Calculated properties

amorphous InGaO_x (In/Ga = 1/5), Ga atom (bonded to 4 O; 2.33 Å from the defect) at an O vacancy with two H 3.9 and 4.1 Å away (charge 0; as two H on metals; the missing O was bonded to 3 Ga; the metals nearest to the vacant site are Ga at 2.1 Å, Ga at 2.1 Å, Ga at 2.8 Å, Ga at 2.9 Å and Ga at 2.9 Å) | DFT (r2SCAN) (remark: not checked against measurements; a learned potential made the glass; includes a lasting rearrangement of the glass; with the core hole its sign may differ) | Ga 1s binding energy shift in the initial-state approximation, relative to the Ga mean in the pristine film 0.04 eV | initial-state Ga 1s core-level shift (CLS) from the same atom's binding energy in the pristine structure 0.07 eV
isolated Ni_ad on Au(111) (biaxial tension, ε = 3%) | r2SCAN+rVV10 (remark: this method missed its lab check on metal adatoms; functionals disagree on its spin) | adatom binding energy relative to the free atom (negative = bound) -3.221 eV
(2×1)-reconstructed Si(100) surface with each dimer atom capped by one F, C atom (bonded to 3 H and C; one of 3 alike) of intact adsorbed AlEt3, coverage 0.85 × 10¹⁴ cm⁻² | r2SCAN ΔSCF on r2SCAN+rVV10 geometries (remark: not checked against measurements; at best metastable, as a reacted form is lower) | C 1s binding energy shift relative to C bonded to 3 H and C in gas-phase AlEt3 -0.97 eV | initial-state part of the C 1s binding-energy shift relative to C bonded to 3 H and C in gas-phase AlEt3 0.20 eV | final-state relaxation contribution to the C 1s core-level binding-energy shift vs. gaseous AlEt3 (C bonded to 3 H and C) -1.17 eV
o-HfO₂ (Pca2₁), complex formed by an Y atom occupying a Hf lattice site and a C atom occupying an O lattice site, lowest-energy configuration for each charge state | DFT (r2SCAN) (remark: its two charges lie on unlike sites or axes; not checked against measurements) | ε(+/0) − Ev 2.27 eV | pressure coefficient of ε(+1/0) − EV -10 meV/GPa | d(EC − ET)/dp, +1/0 level 21 meV/GPa
extra O atom at an interstitial site near the amorphous Al₂O₃/amorphous In₃GaZn₂O₈ interface, 0.3 Å from interface 1 on the a-Al₂O₃ side, q = 0: 3 Al neighbours, q = -2: 3 Al + 1 In neighbours | hybrid DFT (HSE06) (remark: one site in one model; a metastable level; the defect moves or rebonds away from this site; its depth differs with its charge; this method missed its lab check; includes rebonding) | total mass-weighted displacement, -1/-2 17.0 amu^½ Å
amorphous oxide with a metal composition of In:Ga:Zn = 2:1:3, O atom (bonded to 2 In, 1 Ga and 1 Zn; 3.27 Å from the defect) at interstitial H (charge -1; as a hydroxyl; nearest metals In at 2.5 Å, In at 2.5 Å, Zn at 2.9 Å, In at 2.9 Å and Zn at 3.0 Å) | DFT (r2SCAN) (remark: not checked against measurements; a learned potential made the glass; metals trap two of the electrons, and in HSE06 such forms are almost never as stable as charge +1; includes a lasting rearrangement of the glass; without the cell's charged background, about 0.2 eV higher per unit of positive charge; with the core hole its sign may differ) | O 1s binding energy shift in the initial-state approximation, relative to the O mean in the pristine film 0.04 eV | initial-state O 1s core-level shift (CLS) from the same atom's binding energy in the pristine structure 0.05 eV
thermal ALD of Ni on Ni(111) from Ni(CH2CHCH2)Cp, then chd, doses: 10 Pa for 2 s then 100 Pa for 10 s, with 5 s purges, chd: 1,3-cyclohexadiene | a mean-field microkinetic model on optB88-vdW//rev-vdW-DF2 (worse than guessing on published processes) (remark: this model missed its lab check; the model has no sink for the precursor's carbon, so any that stays limits growth; self-limited growth, with solid C favoured) | net number of Ni atoms deposited per unit area per cycle at 100 °C 0.55 atoms/nm² | net number of Ni atoms deposited per unit area per cycle at 200 °C 1.7 atoms/nm² | net number of Ni atoms deposited per unit area per cycle at 300 °C 1.9 atoms/nm² | net number of Ni atoms deposited per unit area per cycle at 400 °C 1.4 atoms/nm²
cubic NiAl (Pm-3m), Ru atom occupying a Ni lattice site, CsCl prototype, 108 atoms in the defect-free supercell | DFT (r2SCAN) | partial charge on ruthenium from Bader analysis -3.03 e | closest Ru-Al contact 2.51 angstrom | displacement of Ru from the ideal lattice site 0.00 angstrom | number of nearest neighbors of the Ru atom 14 | Ω_rel 3.6 Å³ | isotropic part of the elastic dipole tensor 4.0 eV
cubic Ga₃AlP₄ (P-43m), Nb atom occupying a Ga lattice site, ordered phase of the alloy | DD-RSH-CAM (remark: less sure for a partly filled d or f shell) | ε(+/0) − Ev 0.74 eV | Ec − ε(+/0) 1.64 eV
amorphous SiO2 on monolayer MoS2, Mo atom (bonded to 5 S at 2.35 to 2.39 Å; 2.4 Å from the defect's centre; 3.0 Å into the monolayer MoS2 from the other interface) at an S vacancy (charge -1; spin moment 1 μB; 1.5 Å into the monolayer MoS2 from the interface) in a stack | PBEsol ΔSCF on HSE06+D3(BJ) geometries (remark: atoms' shifts narrowly missed their lab check; one small model of the interface; includes a wider rearrangement of the stack; atoms move off their sites) | initial-state part of the defect-induced Mo 3d BE shift (same atom, with vs. without the defect) -0.63 eV | contribution of final-state screening to the molybdenum 3d XPS shift compared with the same atom without the defect -0.10 eV
cleavage of CH₃CH(CH₃)OH* into CH₃CH(CH₂)OH* and H* on the (111) face of rhodium predosed with 2.5 Me-amd per square nanometre, 1.57 nm² cell, Me-amd: N,N'-dimethylacetamidinate | rev-vdW-DF2 (remark: this method missed its lab check on clean surfaces' barriers; any barrier to entering the layer is left out) | apparent activation energy relative to the gas-phase reactant -0.04 eV
amorphous GaZnO_x (Ga/Zn = 2/1), 13 O atoms (those within 4 Å of the defect) at an O vacancy holding one H (charge +1; as H on metal; the missing O was bonded to 2 Ga and 1 Zn; nearest metals Ga at 1.7 Å, Zn at 2.0 Å, Ga at 2.5 Å, Zn at 2.9 Å and Ga at 3.1 Å) | DFT (r2SCAN) (remark: not checked against measurements; a learned potential made the glass; includes a lasting rearrangement of the glass; without the cell's charged background, about 0.2 eV higher per unit of positive charge) | average defect-induced change in the initial-state O 1s binding energy of the same atoms -0.02 eV
GeS₂ (amorphous), reaction S-S + H2O → S-OH + H-S of one molecule with one S-S bond, representative 2.05 Å S–S bond, attacked S with 1 S + 1 Ge neighbours, leaving S with 1 S + 1 Ge at 101° to the bond | r2SCAN on r2SCAN+rVV10 geometries (remark: not checked against measurements; a learned potential made the glass) | reactant complex energy with respect to the isolated molecule and the empty glass -0.19 eV
Cu diffusion along the coincidence interface of Rh(111) with Al-terminated α-Al2O3(0001), matched at 3:1 surface cells, rotated by 30°, Al2O3 strained by -2.2% and -2.2% | DFT (r2SCAN) (remark: this method missed its lab check; an idealized interface; the cell's two interfaces act on each other across the thin layer) | energy barrier for migration along [-101] of the pair formed by Cu on a Rh site and a Rh vacancy 1.48 eV | energy barrier for migration along [1-21] of the pair formed by Cu on a Rh site and a Rh vacancy 1.48 eV | Em of the Cu interstitial/interstitialcy along [-101] 1.32 eV | Em of the Cu interstitial/interstitialcy along [1-21] 1.32 eV
Mo(PhEt)2 adsorbed on Mo(110) precovered with 4.6 NH per nm², 1.75 nm² cell, PhEt: ethylbenzene | rev-vdW-DF2 | ΔWF on adsorption -0.41 eV
amorphous GaZnO_x (Ga/Zn = 1/2), Ga atom (neighbours O at 1.79, 1.82 and 1.86 Å; H at 1.68 Å; nearest metal Zn at 3.17 Å; 1.68 Å from the defect) at an O vacancy holding one H (charge +1; as H on metal; the missing O was bonded to 1 Ga and 2 Zn; nearest metals Ga at 1.8 Å, Zn at 1.9 Å, Zn at 2.4 Å, Zn at 3.3 Å and Zn at 3.4 Å) | DFT (r2SCAN) (remark: not checked against measurements; a learned potential made the glass; without the cell's charged background, about 0.2 eV higher per unit of positive charge; with the core hole its sign may differ) | Ga 1s binding energy shift in the initial-state approximation, relative to the Ga mean in the pristine film 0.04 eV | initial-state Ga 1s core-level shift (CLS) from the same atom's binding energy in the pristine structure 0.81 eV
the gas-phase addition Mo((CH3)3CN)2Cl2 + CH3OH → Mo((CH3)3CNH)((CH3)3CN)(CH3O)Cl2 | r2SCAN-D4//ωB97X-D3(BJ) (remark: not checked against measurements) | H(products) − H(reactants) at 298 K -64.0 kJ/mol
tetragonal InAlP₂ (P-4m2), Re atom occupying an In lattice site, Δμi = 0 for all elements, relative to the elemental phases | hybrid DFT (HSE06) (remark: a hybrid suits this metal reservoir poorly; not checked against measurements) | formation energy with the Fermi level at midgap 2.60 eV | energetically most favorable charge state, Fermi level halfway between VBM and CBM 0.00 e | ΔEf(q = +2) with the Fermi energy at the VBM 1.69 eV | ΔEf(q = +1) with the Fermi energy at the VBM 1.82 eV | ΔEf(q = 0) with the Fermi energy at the VBM 2.60 eV | ΔEf(q = -1) with the Fermi energy at the VBM 4.51 eV
amorphous Si3N4 with 4.3 NH2 and 4.3 NH per nm², band of the symmetric N-H stretch of weakly hydrogen-bonded NH2 bonded to Si (one mode per cell) at the reacting site before the step N-H* + SiMe3(NMe2) → N-SiMe3* + HNMe2, 1.2 nm² cell | r2SCAN+rVV10 (remark: such values missed their lab check in r2SCAN+rVV10; one small patch, and a learned potential made the glass) | harmonic wavenumber 3442 1/cm | harmonic frequency ω of the deuterated analog (D for H) 2490 1/cm
hydroxylated α-cristobalite SiO₂(101) (single silanols, 4.9 OH/nm²), band of the O-H stretch of OH bonded to Si (one mode per cell) at the reacting site before the step O-SiMe3* + ZnEt2 → O-ZnEt* + SiMe3Et (earlier: SiMe3(NMe2) binds at O-H and loses NMe2 as HNMe2), in-plane cell area of 1.6 nm² | r2SCAN+rVV10 (remark: such values missed their lab check in r2SCAN+rVV10) | harmonic wavenumber 3783 1/cm | Morse-corrected vibrational frequency 3594 1/cm | harmonic frequency ω of the deuterated analog (D for H) 2755 1/cm
amorphous InGaO_x (In/Ga = 2/1), Ga atom (bonded to 4 O; 2.77 Å from the defect) at interstitial H (charge +1; as a hydroxyl; nearest metals In at 2.6 Å, In at 2.6 Å, In at 2.8 Å, Ga at 2.8 Å and Ga at 3.0 Å) | DFT (r2SCAN) (remark: not checked against measurements; a learned potential made the glass; without the cell's charged background, about 0.2 eV higher per unit of positive charge; with the core hole its sign may differ) | Ga 1s binding energy shift in the initial-state approximation, relative to the Ga mean in the pristine film 0.24 eV | initial-state Ga 1s core-level shift (CLS) from the same atom's binding energy in the pristine structure 0.00 eV
amorphous InZnO_x (In/Zn = 1/3), O atom (neighbours In at 2.16 Å (which has 5 O), In at 2.21 Å (5 O), In at 2.32 Å (5 O), Zn at 2.48 Å (5 O); 1.65 Å from the defect) at an O vacancy (charge +2; the missing O was bonded to 3 In and 1 Zn; nearest metals In at 2.0 Å, Zn at 2.3 Å, In at 2.4 Å, In at 2.7 Å and In at 3.5 Å), spectral broadening 1 eV, measured ZnO peak used as the energy calibration standard | r2SCAN with a full core hole (remark: not checked against measurements; a learned potential made the glass; includes a lasting rearrangement of the glass) | absolute height of the 1st of 3 peaks in the oxygen K-edge absorption spectrum 0.98 Mb | O K-edge XANES peak height (absolute cross section, 2nd of 3 peaks) 0.77 Mb | O K-edge XANES intensity at the top of peak 3 of 3 (as a cross section) 0.74 Mb
amorphous InZnO_x (In/Zn = 5/1), O atom (of a hydroxyl; neighbours Zn at 2.04 Å (which has 4 O), In at 2.25 Å (6 O), In at 2.37 Å (6 O); H at 0.969 Å; 0.97 Å from the defect) at interstitial H (charge +1; as a hydroxyl; nearest metals Zn at 2.3 Å, Zn at 2.3 Å, In at 2.5 Å, In at 2.6 Å and In at 2.7 Å) | HSE06 ΔSCF on r2SCAN geometries (remark: a learned potential made the glass; without the cell's charged background, about 0.2 eV higher per unit of positive charge) | O 1s binding energy relative to the average for oxygen in the defect-free film 1.70 eV
hexagonal Ta₂AlC (P6₃/mmc), Li diffusion by exchange with a vacancy, substituting for Al, as a complex with a vacant Al site | DFT (r2SCAN) (remark: not checked against measurements) | binding energy of the solute–vacancy pair (positive values mean binding) -0.16 eV